{"compound": "Al at the Σ11 (113)[1-10] symmetric tilt grain boundary in fcc Au", "system": "substituting on the most compressed Au site, one solute atom per 0.71 nm²", "method": "DFT-r2SCAN", "remark": "this method missed its lab check", "segregation energy from a substitutional site in bulk Au (negative if bound) [eV]": 0.00}